formula; case; theory; remark; Ea relative to separately adsorbed reactants [eV]
CHCHCHC* + O* -> CCHCHC* + OH* on Rh (111); -; rev-vdW-DF2; this method missed its lab check; 1.36
reaction MoCp(CO)2(NO)* + H* → Mo(CO)2(NO)* + CpH* on Mo(110) precovered with 11.4 H per nm²; surface cell area 1.75 nm²; rev-vdW-DF2; "this method missed its lab check on clean surfaces' barriers; an adsorbed state may be short-lived; only an estimate, as no saddle converged"; 5.19
reaction Sc(N(CH3)2)* + H* → Sc* + HN(CH3)2* on Al/Sc-terminated Al3Sc(111); -; RPBE//rev-vdW-DF2; "the saddle is only one stage's, and another may be higher; DFT didn't follow the whole path"; 1.00
elementary step TiI4* + SiI3* → TiI3* + SiI4* on Si-terminated C54-TiSi2(111); -; rev-vdW-DF2; "this method missed its lab check; close to its periodic image, so may depend on the cell's size"; 0.80
surface reaction of acac ligands with adsorbed N2H4 to adsorbed Hacac and NH2NH on Ru(10-15); Hacac: acetylacetone (enol), acac: acetylacetonate; r²SCAN+rVV10//rev-vdW-DF2; the same calculation in rev-vdW-DF2 missed its lab check; 0.65
reaction Ir(acac)2* + O* → Ir(acac)* + CH3C(O)2CHC(CH3)O* on Ir(111); acac: acetylacetonate; optB88-vdW//rev-vdW-DF2; "the same calculation in rev-vdW-DF2 missed its lab check; the saddle is only one stage's, and another may be higher; a lower path, on which other bonds change too, may exist; a much lower path may exist; DFT didn't follow the whole path"; 2.53
reaction TiI4* + AlCl2* → AlCl2I* + TiI3* on the Al-terminated Al3Ti(110) surface; -; RPBE//rev-vdW-DF2; -; 0.42
MoO2Cl2* + SiI3* -> MoO2Cl* + SiClI3* on Si-terminated tetragonal MoSi2 (112); -; r²SCAN+rVV10//rev-vdW-DF2; "the same calculation in rev-vdW-DF2 missed its lab check; close to its periodic image, so may depend on the cell's size; only an estimate, as no saddle converged"; 1.19